Calculated properties

r²SCAN+rVV10//rev-vdW-DF2 gives Rh(hfac)(CO)2 adsorbed on Rh(111) precovered with 2.5 CH3 per nm² (1.57 nm² cell, hfac: hexafluoroacetylacetonate) (remark: the same calculation in rev-vdW-DF2 missed its lab check on clean surfaces; the search may have missed a lower arrangement of the layer; the slab's lower magnetic state isn't used) an adsorption energy, with more negative values meaning stronger binding of -4.26 eV and a change in adsorbate binding energy from the clean surface (positive = weakened, negative = strengthened) of -0.01 eV.
r²SCAN+rVV10//rev-vdW-DF2 gives BH₃ on the (211) surface of iridium precovered with 3.7 boron atoms per nm² (simulation cell of 1.09 nm² in the surface plane) (remark: the same calculation in rev-vdW-DF2 missed its lab check on clean surfaces; a bond is so stretched that an adsorbate may be little more than its pieces; an adsorbed state may be short-lived) an adsorption energy, with more negative values meaning stronger binding of -3.41 eV.
RPBE-D3//r²SCAN+rVV10 predicts that iPrOH adsorbed on fluorinated anatase TiO2(101), with 5.2 terminal F and 5.2 bridging F per nm² (coverage 0.86 per nm², intact) (remark: not checked against measurements) has an Ead (negative values indicate attraction to the surface) of -0.45 eV.
optB88-vdW//rev-vdW-DF2 predicts that BHI2(ads) on Mo(111) (remark: the same calculation in rev-vdW-DF2 missed its lab check; some starts fell apart, so it may be short-lived) has an adsorption energy, with more negative values meaning stronger binding of -1.24 eV and an E_form (ref. HI(g), BH₃(g), H₂(g)) of -2.50 eV.
ωB97M-V//r²SCAN+rVV10 predicts that dicobalt hexacarbonyl tert-butylacetylene adsorbed on amorphous Al2O3 with 7.2 F per nm² (coverage 0.45 per nm², intact) (remark: not checked against measurements; one small patch, and a learned potential made the glass; the surface is metastable, as it has a lower form) has an Ead (negative values indicate attraction to the surface) of -1.26 eV.
ωB97M-V//r²SCAN+rVV10 predicts that SiH2(NEt2)2 adsorbed on α-cristobalite SiO2(101) with 4.9 F per nm² (non-dissociative adsorption, θ = 0.61 nm⁻²) (remark: not checked against measurements) has an Ead (negative values indicate attraction to the surface) of -0.65 eV.
r²SCAN+rVV10 gives HNMe2 adsorbed on GaAs(100)-(2×2), ending in As-S pairs (coverage 0.78 per nm², intact) (remark: not checked against measurements) an Ead (negative values indicate attraction to the surface) of -1.06 eV.
RPBE//rev-vdW-DF2 predicts that WOF₄ adsorbed on (112)-oriented, Si-terminated tetragonal WSi₂ after prior adsorption of 12.9 O atoms/nm² (simulation cell of 1.24 nm² in the surface plane) (remark: the same calculation in rev-vdW-DF2 missed its lab check on clean surfaces; the surface itself rearranges; it may split as it lands; may include a further rebuilding of the surface) has an adsorption energy, with more negative values meaning stronger binding of 0.20 eV and a change in adsorbate binding energy from the clean surface (positive = weakened, negative = strengthened) of 0.22 eV.
RPBE//rev-vdW-DF2 predicts that Co(Me-amd)2 adsorbed on Si-terminated CoSi2(111) precovered with 6.1 Co per nm² (1.49 nm² cell, Me-amd: N,N'-dimethylacetamidinate) (remark: the same calculation in rev-vdW-DF2 missed its lab check on clean surfaces) has an adsorption energy, with more negative values meaning stronger binding of -1.22 eV.
r²SCAN+rVV10//rev-vdW-DF2 predicts that RuCl₄ on the (0001) surface of ruthenium precovered with 7.9 CO species per nm² (simulation cell of 1.02 nm² in the surface plane) (remark: the same calculation in rev-vdW-DF2 missed its lab check on clean surfaces; may be bound too weakly, as this method favours another spin) has an adsorption energy, with more negative values meaning stronger binding of -4.63 eV.
r²SCAN+rVV10 gives aniline adsorbed on diamond(111), with one H on each top C atom (non-dissociative adsorption, θ = 1.14 nm⁻²) (remark: not checked against measurements) an Ead (negative values indicate attraction to the surface) of -0.54 eV.
optB88-vdW//rev-vdW-DF2 predicts that SiI₃N(CH₃)₂ adsorbed on the Si-terminated HfSi(210) surface (b < c < a) (remark: the same calculation in rev-vdW-DF2 missed its lab check; an adsorbate has partly split; some starts fell apart, so it may be short-lived) has an adsorption energy, with more negative values meaning stronger binding of -2.58 eV and a formation energy, gas references CH₄, NH₃, SiH₄, HI and H₂ of -3.34 eV.
HSE06-D3//r²SCAN+rVV10 predicts that XeF₂ on amorphous HfO₂ bearing 6.7 nm⁻² F (non-dissociative adsorption, θ = 0.84 nm⁻²) (remark: not checked against measurements; one small patch, and a learned potential made the glass; the surface is metastable, as it has a lower form; at best metastable, as a reacted form is lower in r2SCAN+rVV10) has an Ead (negative values indicate attraction to the surface) of -1.06 eV.
r²SCAN+rVV10//rev-vdW-DF2 gives adsorbed cyclo[C(CH₃)(SiCl₃)CHCHCHCH] on ScSi(010) with Sc/Si termination (lattice axes ordered c < a < b) (remark: the same calculation in rev-vdW-DF2 missed its lab check; some starts fell apart, so it may be short-lived) an adsorption energy, with more negative values meaning stronger binding of -1.53 eV and a formation energy relative to CH₄(g), SiH₄(g), HCl(g) and H₂(g) of 3.24 eV.
rev-vdW-DF2//r²SCAN+rVV10 gives GaMe3 adsorbed on fluorinated MgO(111), with 13.1 bridging F per nm² (non-dissociative adsorption, θ = 1.09 nm⁻²) (remark: not checked against measurements) an Ead (negative values indicate attraction to the surface) of -0.33 eV.
RPBE//rev-vdW-DF2 gives SiH₃N(CH₃)₂(ads) on TaSi₂(101̄2) (Si-term., 7.9 CH₃/nm² preadsorbed) (simulation cell of 1.53 nm² in the surface plane) (remark: the same calculation in rev-vdW-DF2 missed its lab check on clean surfaces; the surface itself rearranges; an adsorbed state may be short-lived; it may split as it lands; the layer has a lower arrangement that the search missed) an adsorption energy, with more negative values meaning stronger binding of 0.18 eV.